Simulation summary

Formula  System  Functional  Remark  ¹¹⁵In nuclear quadrupole coupling constant (C_Q) [MHz]
low-density a-InGaZnO₄ (ρ = 5.24 g/cm³)  In atom (bonded to 4 O; 3.15 Å from the defect) at an O vacancy (charge 0; the missing O was bonded to 2 In, 1 Ga and 1 Zn; nearest metals Ga at 1.6 Å, Zn at 1.7 Å, In at 2.5 Å, In at 3.2 Å and Ga at 3.8 Å)  LAK on r2SCAN geometries  such values missed their lab check, which had only other elements; a learned potential made the glass  -297